Relaxed structures from a DFT study of interstitial H near the interface of orthorhombic Hf0.5Zr0.5O2(100) on amorphous Al2O3

They can include metastable forms and reference structures, such as a clean host or a free molecule. Learned potentials proposed many of the starting structures, and made any amorphous part.

A periodic cell (Al54HHf25O181Zr25, net moment 1 μB), relaxed in r2SCAN:
286
Lattice="11.3069 0 0 0.0483 11.343 0 0 0 24.4208" pbc="T T T"
O 7.114 3.974 0.046
O 6.206 1.599 0.079
O 1.386 3.42 0.142
O 8.625 6.133 0.148
O 3.621 8.191 0.107
O 7.512 8.715 0.121
O 4.491 10.78 0.09
O 4.694 4.489 0.211
O 10.087 10.094 0.369
O 8.963 2.181 0.457
O 11.131 6.46 0.5
O 1.821 10.999 0.513
Zr 6.431 11.101 0.935
Zr 4.145 6.394 1.048
Zr 1.916 1.665 1.127
Zr 8.871 4.267 1.138
Zr 11.105 8.331 1.223
Hf 5.548 3.047 1.447
Hf 1.079 5.077 1.405
Hf 9.878 0.63 1.535
Hf 7.549 7.224 1.501
Hf 3.258 9.741 1.458
O 3.793 1.828 1.784
O 10.659 4.033 2.048
O 8.178 10.957 1.952
O 1.555 8.601 2.054
O 5.933 6.171 2.224
O 9.448 7.928 2.406
O 0.421 1.143 2.482
O 2.802 5.643 2.514
O 5.099 10.215 2.462
O 7.318 3.415 2.551
O 6.073 1.22 2.684
O 3.872 8.002 2.723
O 1.64 3.401 2.765
O 8.377 5.678 2.785
O 10.585 10.279 2.837
O 0.379 6.406 3.084
O 7.102 8.544 3.102
O 2.654 10.943 3.111
O 9.398 1.77 3.196
O 4.883 3.939 3.209
Zr 4.363 0.645 3.714
Zr 8.816 9.668 3.701
Zr 11.157 2.898 3.774
Zr 2.121 7.433 3.782
Zr 6.597 5.133 3.861
Hf 7.563 1.85 4.062
Hf 3.079 4.088 4.105
Hf 9.888 6.377 4.069
Hf 5.334 8.659 4.083
Hf 0.812 10.904 4.082
O 3.177 2.023 4.606
O 10.007 4.344 4.647
O 0.945 8.864 4.629
O 7.718 11.123 4.605
O 5.449 6.617 4.694
O 0.153 1.282 5.115
O 2.419 5.826 5.118
O 9.219 8.102 5.082
O 4.693 10.396 5.114
O 6.944 3.535 5.183
O 5.806 1.31 5.348
O 1.314 3.554 5.394
O 8.1 5.838 5.381
O 3.559 8.13 5.372
O 10.367 10.378 5.404
O 8.851 2.028 5.811
O 4.349 4.287 5.839
O 11.136 6.569 5.798
O 6.628 8.852 5.796
O 2.09 11.079 5.822
Zr 1.972 1.787 6.401
Zr 8.752 4.087 6.411
Zr 4.23 6.366 6.407
Zr 11.01 8.639 6.386
Zr 6.517 10.914 6.384
Hf 9.995 0.62 6.704
Hf 5.505 2.868 6.743
Hf 0.97 5.147 6.716
Hf 7.757 7.429 6.712
Hf 3.266 9.702 6.735
O 3.807 1.702 7.282
O 10.588 3.993 7.3
O 6.084 6.257 7.257
O 1.544 8.57 7.274
O 8.34 10.816 7.271
O 0.464 1.117 7.722
O 2.735 5.66 7.707
O 7.271 3.413 7.768
O 9.527 7.95 7.753
O 5.063 10.189 7.789
O 6.189 1.143 8.003
O 1.631 3.384 8.03
O 8.451 5.668 8.001
O 3.904 7.952 7.997
O 10.67 10.206 8.004
O 0.372 6.29 8.443
O 9.412 1.781 8.464
O 4.914 3.965 8.496
O 7.161 8.518 8.455
O 2.684 10.79 8.485
Zr 11.128 2.855 9.039
Zr 6.628 5.154 9.03
Zr 2.117 7.389 8.991
Zr 4.432 0.541 9.053
Zr 8.857 9.739 9.065
Hf 9.867 6.433 9.333
Hf 0.837 10.815 9.285
Hf 7.623 1.852 9.407
Hf 3.112 3.967 9.361
Hf 5.381 8.566 9.406
O 5.361 6.523 9.839
O 3.199 1.94 9.922
O 0.914 8.809 9.898
O 7.759 11.191 9.945
O 10.162 4.413 10.048
O 2.42 5.705 10.233
O 0.194 1.183 10.29
O 7.049 3.588 10.376
O 9.253 8.14 10.418
O 4.627 10.283 10.533
O 8.088 5.874 10.57
O 10.305 10.457 10.621
O 5.738 1.378 10.674
O 1.319 3.442 10.67
O 3.479 8.019 10.667
O 6.737 8.871 11.024
O 11.102 6.682 11.124
O 8.943 2.057 11.16
O 4.354 4.222 11.238
O 2.06 10.883 11.22
Zr 1.876 1.539 11.51
Zr 11.03 8.785 11.63
Zr 8.674 4.152 11.684
Hf 0.757 5.094 11.692
Zr 4.066 6.242 11.651
Zr 6.477 10.84 11.662
Hf 7.848 7.404 11.97
Hf 3.379 9.511 12.093
Hf 10.006 0.616 12.183
Hf 5.374 2.701 12.174
O 5.888 6.808 12.35
O 3.428 2.011 12.724
O 10.58 4.167 12.708
O 8.458 10.694 12.727
O 2.248 5.78 12.773
O 1.472 8.5 12.809
O 0.395 1.666 12.943
O 7.112 3.38 12.969
O 8.338 5.697 13.14
O 9.647 8.07 13.123
O 11.104 10.352 13.106
O 6.023 0.919 13.207
O 5.135 9.72 13.288
O 3.767 7.607 13.399
O 9.427 2.031 13.922
Al 5.573 7.794 13.898
O 7.349 8.234 13.864
O 2.822 10.481 13.915
Al 10.989 2.992 14.017
Al 2.077 7.094 14.065
Al 8.646 9.492 14.073
Al 2.961 2.806 14.228
Al 1.159 9.838 14.169
O 4.422 3.737 14.278
Al 7.899 2.743 14.389
O 1.431 3.644 14.383
H 2.745 0.606 14.551
O 0.299 6.387 14.565
Al 10.116 7.305 14.732
Al 6.397 0.304 14.8
Al 7.632 5.745 14.764
O 5.888 6.086 14.803
Al 4.195 9.931 15.005
O 2.613 1.364 15.196
Al 4.448 5.175 15.242
O 1.68 8.419 15.29
O 7.762 10.529 15.268
O 2.753 5.846 15.405
O 9.996 9 15.399
O 6.997 1.772 15.493
O 7.989 4.146 15.464
Al 0.92 4.975 15.507
O 5.126 8.463 15.535
O 10.7 3.957 15.641
O 0.695 10.877 15.604
O 8.869 6.586 15.768
O 5.088 11.27 15.81
Al 1.8 0.517 16.551
Al 10.945 9.905 16.584
O 3.089 10.148 16.56
Al 9.284 4.032 16.689
O 4.423 4.881 16.995
Al 6.054 8.135 17.017
Al 2.215 8.677 16.957
Al 8.169 10.304 16.968
Al 7.322 1.974 17.189
O 9.075 2.33 17.256
O 1.18 5.226 17.292
O 7.797 8.636 17.345
O 6.603 6.463 17.443
O 9.787 10.901 17.436
Al 2.927 5.712 17.497
Al 4.405 11.062 17.519
O 0.565 1.279 17.652
Al 8.514 6.899 17.701
O 7.275 0.291 17.775
O 3.104 7.438 17.782
O 0.703 9.181 17.807
O 2.935 0.831 17.88
O 6.436 3.206 17.907
Al 5.934 4.848 17.924
O 5.272 9.437 17.903
O 8.912 5.099 18.034
Al 10.183 1.219 18.106
O 10.315 7.16 18.266
Al 0.21 5.874 18.631
O 5.08 0.253 19.073
Al 1.691 1.149 19.16
O 3.122 5.4 19.322
Al 0.035 8.359 19.314
Al 6.93 0.102 19.508
O 1.213 7.03 19.498
Al 4.986 9.284 19.614
O 10.209 2.097 19.693
O 1.664 2.895 19.705
O 5.872 4.958 19.686
O 7.963 6.853 19.724
O 10.826 4.746 19.785
Al 3.059 7.286 19.785
O 3.205 9.248 19.838
O 4.984 7.532 19.864
Al 9.017 5.158 19.97
O 0.549 11.227 19.958
O 8.751 0.165 20.085
O 9.823 8.932 20.132
Al 3.054 3.917 20.237
O 4.447 2.861 20.323
O 8.133 3.698 20.315
Al 6.288 6.497 20.341
O 6.803 1.645 20.362
Al 0.064 3.203 20.388
O 6.447 9.992 20.356
O 2.767 0.594 20.519
Al 4.457 1.108 20.468
Al 6.284 3.393 20.48
Al 8.608 1.972 20.615
Al 10.265 10.621 20.661
Al 2.048 10.288 20.752
O 0.816 8.98 20.968
Al 8.899 7.729 21.143
O 9.301 6.019 21.567
O 3.029 7.203 21.8
O 2.507 4.315 21.926
O 5.017 0.301 21.969
O 0.214 2.755 22.093
O 6.4 6.275 22.077
O 7.742 8.726 22.058
Al 6.342 10.298 22.107
O 6.241 3.526 22.285
O 8.754 2.072 22.382
O 0.462 6.373 22.424
Al 0.276 8.135 22.405
O 2.782 10.127 22.416
O 10.324 10.594 22.41
Al 2.123 5.922 22.637
O 5.295 8.91 22.559
Al 3.589 8.58 22.806
Al 1.789 2.991 22.899
O 9.872 8.013 22.896
Al 3.654 0.158 23.112
Al 6.585 7.794 23.121
Al 10.059 6.017 23.288
O 2.741 1.621 23.375
Al 7.316 2.495 23.399
Al 10.19 2.477 23.406
Al 6.052 4.987 23.401
Al 8.855 9.603 23.412
O 7.452 10.895 23.377
O 10.038 4.235 23.756
O 0.83 8.948 23.828
Al 0.266 10.695 23.818
O 11.154 1.118 24.229
O 5.927 6.693 24.338
O 2.417 5.851 24.363

A periodic cell (Al54HHf25O181Zr25, net moment 1 μB), relaxed in r2SCAN:
286
Lattice="11.3069 0 0 0.0483 11.343 0 0 0 24.4208" pbc="T T T"
O 7.116 3.962 0.05
O 6.206 1.589 0.082
O 1.388 3.408 0.146
O 3.626 8.177 0.112
O 7.518 8.7 0.121
O 4.494 10.767 0.092
O 4.695 4.476 0.214
O 8.627 6.121 0.151
O 10.089 10.081 0.373
O 8.963 2.168 0.46
O 11.133 6.448 0.502
O 1.822 10.987 0.517
Zr 6.431 11.093 0.942
Zr 1.918 1.654 1.132
Zr 8.873 4.255 1.142
Zr 4.147 6.382 1.053
Zr 11.107 8.318 1.228
Hf 1.081 5.065 1.409
Hf 9.879 0.618 1.539
Hf 5.549 3.036 1.452
Hf 7.552 7.212 1.506
Hf 3.26 9.729 1.462
O 3.795 1.816 1.789
O 8.18 10.944 1.955
O 10.661 4.021 2.051
O 1.558 8.59 2.057
O 5.935 6.158 2.226
O 9.45 7.917 2.41
O 0.422 1.131 2.486
O 2.803 5.631 2.518
O 5.1 10.205 2.466
O 7.32 3.404 2.555
O 6.074 1.209 2.688
O 3.874 7.991 2.727
O 1.641 3.39 2.769
O 8.379 5.666 2.788
O 10.585 10.268 2.841
O 0.379 6.396 3.086
O 7.103 8.533 3.104
O 2.655 10.932 3.115
O 9.399 1.759 3.199
O 4.884 3.928 3.213
Zr 4.363 0.634 3.719
Zr 8.816 9.656 3.706
Zr 11.158 2.886 3.778
Zr 2.123 7.422 3.786
Zr 6.599 5.122 3.866
Hf 7.565 1.839 4.067
Hf 3.08 4.076 4.109
Hf 9.889 6.365 4.073
Hf 5.335 8.648 4.088
Hf 0.813 10.893 4.087
O 3.177 2.012 4.611
O 0.945 8.853 4.631
O 7.719 11.112 4.608
O 10.009 4.332 4.651
O 5.45 6.606 4.697
O 0.154 1.27 5.12
O 2.419 5.815 5.121
O 9.22 8.091 5.085
O 4.694 10.384 5.119
O 6.945 3.524 5.187
O 5.806 1.3 5.352
O 1.315 3.543 5.399
O 8.102 5.827 5.385
O 3.56 8.118 5.375
O 10.368 10.367 5.408
O 8.852 2.016 5.816
O 4.35 4.276 5.842
O 11.137 6.558 5.801
O 6.63 8.841 5.799
O 2.091 11.069 5.825
Zr 1.972 1.776 6.406
Zr 8.754 4.075 6.416
Zr 4.229 6.355 6.411
Zr 11.011 8.628 6.391
Zr 6.517 10.903 6.388
Hf 9.995 0.608 6.709
Hf 5.505 2.857 6.747
Hf 0.97 5.136 6.722
Hf 7.757 7.418 6.716
Hf 3.267 9.69 6.74
O 3.806 1.693 7.289
O 10.589 3.981 7.305
O 6.084 6.245 7.259
O 1.545 8.557 7.276
O 8.34 10.805 7.274
O 0.465 1.105 7.729
O 2.735 5.65 7.71
O 7.271 3.402 7.772
O 9.527 7.939 7.756
O 5.064 10.178 7.793
O 6.19 1.132 8.006
O 1.629 3.372 8.037
O 8.452 5.657 8.004
O 3.905 7.942 8.001
O 10.669 10.195 8.008
O 0.371 6.28 8.445
O 9.413 1.77 8.469
O 4.912 3.953 8.499
O 7.16 8.505 8.457
O 2.684 10.779 8.487
Zr 11.13 2.842 9.047
Zr 6.626 5.144 9.032
Zr 2.118 7.378 8.995
Zr 4.432 0.529 9.058
Zr 8.856 9.729 9.069
Hf 9.867 6.424 9.335
Hf 0.838 10.806 9.29
Hf 7.622 1.844 9.409
Hf 3.112 3.95 9.37
Hf 5.381 8.556 9.412
O 5.362 6.512 9.844
O 3.197 1.923 9.936
O 0.911 8.797 9.896
O 7.761 11.183 9.947
O 10.166 4.404 10.051
O 2.415 5.691 10.237
O 0.193 1.171 10.302
O 7.047 3.579 10.379
O 9.253 8.13 10.422
O 4.628 10.274 10.538
O 8.088 5.865 10.571
O 10.301 10.446 10.626
O 5.738 1.37 10.677
O 1.321 3.424 10.683
O 3.479 8.002 10.671
O 6.744 8.867 11.024
O 11.098 6.672 11.126
O 8.943 2.051 11.162
O 4.352 4.214 11.232
O 2.055 10.866 11.215
Zr 1.878 1.518 11.531
Zr 11.033 8.774 11.634
Zr 8.673 4.145 11.684
Hf 0.755 5.083 11.689
Zr 4.064 6.232 11.659
Zr 6.477 10.835 11.663
Hf 7.851 7.396 11.971
Hf 3.376 9.502 12.1
Hf 10.005 0.607 12.181
Hf 5.372 2.7 12.173
O 5.885 6.81 12.352
O 3.427 2.003 12.74
O 10.577 4.16 12.708
O 8.456 10.694 12.74
O 2.243 5.766 12.78
O 1.466 8.48 12.802
O 0.389 1.653 12.956
O 7.109 3.373 12.968
O 8.334 5.691 13.139
O 9.652 8.068 13.133
O 11.108 10.348 13.108
O 6.014 0.917 13.213
O 5.153 9.714 13.283
O 3.765 7.599 13.415
O 9.417 2.028 13.928
Al 5.577 7.805 13.897
O 7.358 8.224 13.866
O 2.834 10.439 13.889
Al 10.974 2.985 14.016
Al 2.062 7.093 14.062
Al 8.643 9.489 14.076
Al 2.97 2.833 14.219
O 4.428 3.78 14.226
Al 1.179 9.861 14.158
Al 7.891 2.747 14.393
O 1.418 3.607 14.395
O 0.296 6.373 14.567
Al 10.131 7.318 14.745
Al 6.397 0.3 14.8
Al 7.636 5.759 14.765
O 5.892 6.109 14.815
Al 4.178 9.939 14.981
Al 4.45 5.191 15.231
O 1.634 8.422 15.29
O 7.736 10.512 15.279
O 2.746 5.84 15.406
O 9.997 9.023 15.406
H 3.747 1.146 15.543
O 2.859 1.581 15.469
O 6.994 1.767 15.497
O 7.977 4.153 15.466
Al 0.915 4.961 15.508
O 5.156 8.501 15.532
O 10.69 3.954 15.639
O 0.726 10.93 15.592
O 4.983 0 15.802
O 8.879 6.591 15.772
Al 1.806 0.568 16.548
O 3.119 10.103 16.535
Al 10.973 9.934 16.568
Al 9.276 4.037 16.686
Al 2.21 8.662 16.946
O 4.429 4.88 16.984
Al 6.072 8.13 17.009
Al 8.192 10.298 16.971
Al 7.321 1.964 17.195
O 9.069 2.336 17.255
O 1.178 5.212 17.293
O 6.611 6.461 17.447
O 7.811 8.633 17.354
O 9.806 10.92 17.423
Al 2.926 5.699 17.491
O 0.574 1.323 17.649
Al 4.387 10.99 17.562
Al 8.522 6.896 17.708
O 7.283 0.278 17.775
O 3.101 7.426 17.777
O 0.708 9.189 17.8
O 2.897 0.7 17.941
O 6.429 3.197 17.901
Al 5.936 4.843 17.919
O 5.285 9.415 17.922
O 8.914 5.096 18.038
Al 10.192 1.238 18.095
O 10.323 7.154 18.265
Al 0.213 5.866 18.631
O 5.086 0.254 19.073
Al 1.674 1.123 19.188
O 3.121 5.384 19.319
Al 0.04 8.357 19.308
Al 6.93 0.093 19.51
O 1.216 7.025 19.495
Al 5 9.248 19.637
O 10.211 2.087 19.695
O 1.667 2.877 19.714
O 5.876 4.944 19.684
O 7.968 6.845 19.728
O 10.83 4.737 19.786
Al 3.059 7.268 19.785
O 3.218 9.236 19.844
O 4.985 7.502 19.871
Al 9.021 5.148 19.973
O 0.546 11.212 19.959
O 8.748 0.153 20.094
O 9.829 8.923 20.132
Al 3.055 3.904 20.24
O 4.448 2.847 20.325
O 8.136 3.688 20.316
Al 6.297 6.477 20.346
O 6.806 1.637 20.363
Al 0.066 3.195 20.392
O 6.449 9.982 20.362
Al 4.455 1.095 20.475
Al 6.285 3.381 20.483
O 2.762 0.585 20.553
Al 8.61 1.96 20.619
Al 10.262 10.612 20.664
Al 2.056 10.271 20.761
O 0.823 8.967 20.97
Al 8.906 7.719 21.148
O 9.305 6.008 21.57
O 3.032 7.188 21.802
O 2.509 4.302 21.929
O 5.021 0.289 21.974
O 0.216 2.743 22.096
O 6.409 6.26 22.08
O 7.746 8.716 22.06
Al 6.346 10.288 22.114
O 6.244 3.514 22.289
O 8.756 2.062 22.385
O 0.466 6.361 22.425
Al 0.28 8.123 22.407
O 2.788 10.107 22.424
O 10.328 10.583 22.413
Al 2.125 5.908 22.642
O 5.299 8.895 22.556
Al 3.594 8.562 22.811
Al 1.792 2.977 22.903
O 9.876 8.002 22.895
Al 3.655 0.145 23.115
Al 6.591 7.781 23.123
Al 10.062 6.004 23.291
O 2.744 1.608 23.384
Al 7.319 2.483 23.404
Al 10.191 2.465 23.41
Al 6.054 4.974 23.406
Al 8.858 9.592 23.417
O 7.456 10.883 23.384
O 10.04 4.223 23.759
O 0.831 8.935 23.831
Al 0.268 10.682 23.823
O 11.155 1.106 24.233
O 5.928 6.681 24.339
O 2.42 5.839 24.367

A periodic cell (Al54HHf25O181Zr25, net moment 1 μB), relaxed in r2SCAN:
286
Lattice="11.3069 0 0 0.0483 11.343 0 0 0 24.4208" pbc="T T T"
O 7.114 3.971 0.05
O 6.202 1.597 0.085
O 3.621 8.188 0.103
O 7.512 8.709 0.111
O 4.493 10.772 0.086
O 1.399 3.414 0.168
O 4.694 4.485 0.213
O 8.624 6.129 0.155
O 10.079 10.09 0.368
O 8.967 2.178 0.471
O 11.131 6.461 0.508
O 1.82 10.992 0.511
Zr 6.426 11.102 0.943
Zr 4.145 6.392 1.05
Zr 1.92 1.653 1.14
Zr 8.869 4.263 1.149
Zr 11.103 8.334 1.228
Hf 1.078 5.077 1.416
Hf 9.876 0.626 1.539
Hf 5.547 3.048 1.454
Hf 7.548 7.223 1.501
Hf 3.259 9.737 1.458
O 3.796 1.825 1.793
O 8.177 10.951 1.953
O 10.659 4.034 2.057
O 1.558 8.597 2.053
O 5.935 6.164 2.22
O 9.447 7.927 2.409
O 0.419 1.14 2.488
O 2.804 5.641 2.521
O 5.098 10.216 2.464
O 7.318 3.414 2.556
O 6.074 1.219 2.689
O 3.876 8.002 2.723
O 1.638 3.4 2.781
O 8.375 5.678 2.79
O 10.588 10.272 2.836
O 0.38 6.407 3.091
O 7.102 8.543 3.102
O 2.653 10.946 3.11
O 9.399 1.766 3.202
O 4.883 3.938 3.213
Zr 4.364 0.644 3.722
Zr 8.816 9.666 3.704
Zr 11.156 2.897 3.782
Zr 2.127 7.431 3.784
Zr 6.596 5.135 3.867
Hf 7.563 1.851 4.068
Hf 3.08 4.086 4.113
Hf 9.887 6.378 4.071
Hf 5.335 8.661 4.089
Hf 0.812 10.905 4.086
O 3.181 2.021 4.617
O 10.008 4.346 4.648
O 0.951 8.864 4.629
O 7.717 11.122 4.606
O 5.444 6.619 4.69
O 0.157 1.283 5.123
O 2.419 5.827 5.123
O 9.223 8.103 5.086
O 4.695 10.397 5.12
O 6.946 3.538 5.186
O 5.809 1.311 5.355
O 1.322 3.551 5.409
O 8.101 5.843 5.382
O 3.561 8.132 5.374
O 10.373 10.379 5.401
O 8.853 2.029 5.812
O 4.355 4.292 5.839
O 11.137 6.568 5.803
O 6.63 8.852 5.8
O 2.09 11.079 5.829
Zr 1.976 1.786 6.416
Zr 8.757 4.093 6.412
Zr 4.232 6.37 6.41
Zr 11.02 8.637 6.384
Zr 6.525 10.913 6.389
Hf 10.001 0.624 6.702
Hf 5.504 2.872 6.748
Hf 0.972 5.147 6.721
Hf 7.768 7.433 6.72
Hf 3.261 9.699 6.744
O 6.09 6.266 7.25
O 3.81 1.713 7.294
O 10.595 3.99 7.289
O 1.547 8.558 7.278
O 8.355 10.802 7.26
O 0.47 1.113 7.734
O 2.738 5.658 7.71
O 7.272 3.424 7.767
O 9.542 7.948 7.761
O 5.06 10.19 7.795
O 6.203 1.145 8.004
O 8.46 5.681 7.998
O 3.906 7.952 8.001
O 10.687 10.2 7.996
O 1.625 3.387 8.055
O 9.418 1.788 8.452
O 4.909 3.986 8.494
O 0.377 6.272 8.457
O 7.171 8.528 8.463
O 2.687 10.787 8.5
Zr 11.117 2.869 9.048
Zr 6.631 5.176 9.022
Zr 2.123 7.37 9.006
Zr 8.898 9.709 9.04
Zr 4.445 0.546 9.068
Hf 0.836 10.818 9.294
Hf 7.63 1.887 9.39
Hf 3.111 3.981 9.371
Hf 9.888 6.395 9.361
Hf 5.37 8.611 9.401
O 5.378 6.555 9.838
O 3.204 1.954 9.947
O 0.918 8.788 9.908
O 7.836 11.208 9.905
O 10.061 4.368 9.991
O 2.44 5.707 10.248
O 0.178 1.196 10.303
O 7.029 3.607 10.36
O 9.281 8.121 10.431
O 8.067 5.896 10.562
O 4.618 10.322 10.576
O 10.334 10.428 10.617
O 5.769 1.394 10.695
O 1.302 3.478 10.733
O 3.49 8.041 10.665
O 6.724 8.886 11.033
O 8.9 2.036 11.165
O 4.359 4.224 11.238
O 11.115 6.6 11.198
O 2.021 10.888 11.212
Zr 1.881 1.558 11.516
Zr 6.585 10.874 11.547
Zr 4.113 6.27 11.624
Zr 11.046 8.752 11.646
Zr 8.639 4.162 11.66
Hf 0.821 5.058 11.906
Hf 7.865 7.415 11.971
Hf 3.295 9.536 12.082
Hf 10.026 0.61 12.151
Hf 5.342 2.729 12.219
O 5.92 6.753 12.382
O 10.467 4.117 12.669
O 2.379 5.947 12.749
O 8.467 10.688 12.684
O 3.431 1.933 12.767
O 1.486 8.508 12.808
O 0.4 1.628 12.942
O 7.108 3.37 12.989
O 8.331 5.715 13.13
O 9.636 8.084 13.14
O 11.101 10.342 13.121
O 6.042 0.899 13.236
O 5.087 10.033 13.24
H 5.07 11.037 13.262
O 3.87 7.763 13.438
O 7.311 8.304 13.811
O 9.442 1.954 13.917
O 1.382 3.878 13.901
O 2.826 10.426 13.928
Al 10.982 2.962 13.952
Al 5.646 7.616 13.984
Al 2.126 7.169 14.064
Al 8.657 9.516 14.06
Al 2.88 2.864 14.181
O 4.405 3.759 14.153
Al 1.163 9.912 14.217
Al 7.944 2.711 14.373
O 0.311 6.367 14.479
Al 10.169 7.349 14.74
Al 7.72 5.678 14.78
O 5.95 5.997 14.845
Al 6.407 0.338 14.881
Al 4.15 9.899 15.067
Al 4.463 5.107 15.234
O 1.598 8.418 15.311
O 7.779 10.55 15.264
Al 0.975 4.955 15.406
O 2.776 5.819 15.36
O 10.038 9.044 15.399
O 6.995 1.823 15.508
O 8.144 4.102 15.451
O 5.25 8.482 15.505
O 2.297 2.103 15.556
O 10.833 3.841 15.607
O 8.906 6.61 15.743
O 0.751 10.972 15.655
O 5.045 11.295 15.807
Al 1.61 0.911 16.528
O 3.217 9.931 16.584
Al 10.996 9.955 16.602
Al 9.415 3.936 16.704
O 4.428 4.853 16.984
Al 6.102 8.138 17.032
Al 2.193 8.627 16.983
Al 8.198 10.288 16.962
Al 7.333 1.989 17.205
O 1.17 5.239 17.228
O 9.079 2.293 17.336
O 7.841 8.616 17.334
O 6.635 6.445 17.445
Al 2.922 5.661 17.499
O 9.793 10.872 17.453
Al 4.324 11.021 17.509
O 7.267 0.284 17.732
Al 8.555 6.875 17.677
O 0.426 1.369 17.781
O 3.109 7.382 17.781
O 0.709 9.177 17.828
O 2.776 0.667 17.855
O 6.443 3.215 17.921
Al 5.928 4.849 17.932
O 5.345 9.436 17.934
O 9.012 5.072 17.994
Al 10.074 1.138 18.307
O 10.325 7.165 18.257
Al 0.212 5.868 18.595
O 5.048 0.312 19.018
Al 1.627 1.109 19.178
O 3.111 5.362 19.318
Al 11.34 8.346 19.314
Al 6.883 0.125 19.45
O 1.217 7.017 19.482
Al 5.006 9.239 19.623
O 1.68 2.868 19.742
O 5.842 4.945 19.693
O 7.985 6.811 19.718
O 10.21 2.157 19.81
O 10.861 4.767 19.797
Al 3.061 7.255 19.773
O 3.223 9.219 19.843
O 8.826 0.217 19.922
O 5.001 7.497 19.868
Al 9.047 5.15 19.967
O 0.517 11.197 19.978
O 9.816 8.917 20.138
O 4.45 2.838 20.334
O 8.111 3.723 20.315
Al 3.06 3.894 20.253
Al 6.309 6.467 20.345
O 6.829 1.632 20.365
Al 0.099 3.237 20.431
O 6.439 10.035 20.351
O 2.741 0.562 20.514
Al 4.418 1.088 20.455
Al 6.272 3.38 20.48
Al 8.609 2.01 20.635
Al 2.048 10.254 20.747
Al 10.249 10.601 20.66
O 0.815 8.953 20.972
Al 8.904 7.708 21.152
O 9.313 6.003 21.577
O 3.036 7.187 21.798
O 2.526 4.31 21.942
O 4.995 0.303 21.961
O 7.738 8.718 22.041
O 0.231 2.78 22.134
O 6.417 6.264 22.081
Al 6.322 10.313 22.105
O 6.236 3.518 22.288
O 8.747 2.069 22.398
O 0.467 6.359 22.435
Al 0.274 8.117 22.411
O 2.778 10.111 22.415
O 10.281 10.593 22.406
O 5.293 8.906 22.54
Al 2.129 5.915 22.644
Al 3.59 8.568 22.8
Al 1.806 2.996 22.925
O 9.868 8.004 22.895
Al 3.641 0.147 23.115
Al 6.584 7.793 23.113
Al 10.059 6.009 23.299
O 2.744 1.614 23.388
Al 7.306 2.494 23.405
Al 10.192 2.478 23.417
Al 6.053 4.983 23.404
Al 8.845 9.598 23.408
O 7.44 10.891 23.372
O 10.036 4.232 23.772
O 0.818 8.949 23.824
Al 0.251 10.691 23.815
O 11.15 1.109 24.23
O 5.921 6.694 24.333
O 2.417 5.848 24.372
